NbMoSi4 in P6_422 | r2SCAN meta-GGA | cell volume per atom: 13.9 Å^3/atom
RbCoGe2O6 in Cmcm | r²SCAN+rVV10 | cell volume per atom: 14.0 Å^3/atom